YAlCO (R-3m), neutral Al-on-Y antisite (next to 6 O), 32-atom cell, from the pure elements by DFT (r2SCAN) → E_form 2.68 eV
orthorhombic InGaAl3Sb5 (Imm2, No. 44) by r2SCAN+SOC → direction-averaged hole mass mh (harmonic mean) 0.127 m_0
tetragonal Ca2Pt3NiGe4 (P-4m2, No. 115), neutral Pt-site vacancy (V(Pt)) (4-fold site), supercell of 30 atoms by DFT (r2SCAN) → D(E) averaged from about 0.4 eV below to about 0.4 eV above EF 0.467 states/eV per atom
orthorhombic AgHg2BS4 (Pmn21, No. 31), In-for-Hg substitution (In(Hg)), on 1 of 8 sublattice sites by DFT (r2SCAN) → substitutional energy -0.10 eV